Within PBEsol, W in Im-3m (-0.75% uniaxial strain along [111]) is found to have a density of states within about 0.2 eV of the Fermi level of 0.459 states/eV per atom, a mean Fermi velocity of 8.104 10⁵ m/s, an energy relative to the unstrained cell of 1.449 meV/atom and a uniaxial stress, positive in tension of -3.287 GPa.